First-principles data

* CO adsorbed on a hydroxylated MgO(111) surface with a bridging OH density of 13.1 nm⁻², 1.09 intact molecules per nm²: r2SCAN+rVV10 (remark: not checked against measurements) adsorption energy (negative if bound) -0.13 eV
* atomic F adsorbed on Al-terminated γ-TiAl(110) precovered with 21.2 F per nm², 1.37 nm² cell: rev-vdW-DF2 (remark: this method missed its lab check on clean surfaces; the surface itself rearranges; an adsorbed state may be short-lived; the layer has a lower arrangement that the search missed; may include a further rebuilding of the surface; the layer is metastable) adsorption energy E_ads (negative = bound) -6.18 eV
* PH₃ on clean monoclinic WO₃(001), 0.92 intact molecules per nm²: r2SCAN+rVV10 in VASP (remark: not checked against measurements) adsorption energy (negative if bound) -0.91 eV
* I atom on Ni-terminated δ-Ni₂Si(100) with axes b < a < c and a precoverage of 5.7 Cl atoms nm⁻², 1.05 nm² surface supercell: r2SCAN+rVV10//rev-vdW-DF2 (remark: the same calculation in rev-vdW-DF2 missed its lab check on clean surfaces) adsorption energy E_ads (negative = bound) -2.86 eV, change in adsorption energy relative to the clean surface (positive = weaker binding) 0.37 eV
* MeOH adsorbed on GaN(0001), with three F for every four top Ga atoms, 0.95 intact molecules per nm²: RPBE-D3//r2SCAN+rVV10 (remark: not checked against measurements; the slab has an unscreened polarization field; a bond of the surface opens) adsorption energy (negative if bound) -1.69 eV
* Ta(NtBu)(NEt2)3 adsorbed on Ge(100)-(2×1), with one H on each dimer atom, 0.39 intact molecules per nm²: r2SCAN+rVV10 (remark: not checked against measurements) adsorption energy (negative if bound) -0.81 eV
* CH₃OH on PF₃-precovered Mo(110) (3.6 PF₃/nm²), 1.12 nm² surface supercell: optB88-vdW//rev-vdW-DF2 (remark: the same calculation in rev-vdW-DF2 missed its lab check on clean surfaces) adsorption energy E_ads (negative = bound) -1.27 eV, change in adsorption energy relative to the clean surface (positive = weaker binding) -0.40 eV
* pyridine adsorbed on AlN(0001), with OH on three in four of the top Al atoms and H2O on the rest, coverage 1.00 per nm², intact: HSE06-D3//r2SCAN+rVV10 (remark: not checked against measurements; the slab has an unscreened polarization field; the surface is metastable, as it has a lower form) adsorption energy (negative if bound) -0.61 eV